Calculations on SnPbGe2Se4 (Pm) with rVV10 yield an electron band mass of 0.23 m_0.
With GGA-PBEsol, we obtain for NaBaSrO6Cl (F-43m) an electron band mass of 0.52 m_0.
With GGA-PBEsol, we obtain for In2Hf2O7 (C2/m) an electron band mass of 0.46 m_0.
With PBE+D3(BJ), we obtain for Li3PSeS3 (Cm) (remark: doubtful) an electron band mass of 1.14 m_0.
Calculations on YAlO3 (yttrium monoaluminate) (Imma) with GGA-PBEsol yield an electron band mass of 0.78 m_0.
Calculations on Y2TaNbO8 (P-1) with GGA-PBE (remark: doubtful) yield an electron band mass of 0.68 m_0.
Calculations on a freestanding sheet of SnPtS2Se2 (P2/m) (1L) with GLLB-SC yield an electron band mass of 0.49 m_0.
With PBE+D3, we obtain for Ba2Sr3CdO6 (Pmm2) an electron band mass of 0.42 m_0.